First-principles data

Q: What does PET-OMat-S (machine-learned potential) give for Y<sub>2</sub>MnSeS<sub>3</sub> (R-3m)?
A: The incompressibility is 61 GPa.

Q: What does HISS give for Ta7Nb9 (Pm-3m)?
A: The D(E) averaged from about 0.4 eV below to about 0.4 eV above E<sub>F</sub> is 1.113 states/eV per atom.

Task: estimate the r²SCAN result for a neutral germanium monovacancy (V<sub>Ge</sub>) in Y<sub>2</sub>Zn<sub>6</sub>Ge<sub>3</sub> (P31m) (supercell of 33 atoms).
Answer: average outward displacement of the defect's nearest neighbors -0.476 angstrom and largest displacement of a host atom 2.087 angstrom

Q: What does PET-OMat-S (machine-learned potential) give for Zr2Ni2Au (P4/mbm)?
A: The lowest Γ-point phonon frequency excluding acoustic modes (imaginary reported as negative) is 70.06 1/cm.

Q: What does PET-OMat-S (machine-learned potential) give for Nb<sub>4</sub>Pd<sub>4</sub>SiGe<sub>3</sub> (Pm)?
A: The atomic volume is 16.0 Å3/atom.

Task: estimate the r²SCAN result for AlB2-type BaGa2 (P6/mmm).
Answer: atomic volume 28.9 Å3/atom

Q: What does PBEsol give for the (110) surface plane of PtSbAs (P2<sub>1</sub>/c) (d<sub>slab</sub> = 8.8 Å)?
A: The D(E) averaged from about 0.2 eV below to about 0.2 eV above E<sub>F</sub> is 0.370 states/eV per atom.

Q: What does PBEsol give for Ba<sub>3</sub>AsPS<sub>8</sub> (P3m1) (remark: doubtful)?
A: The harmonic mean of the directional hole effective masses is 0.661 m_e.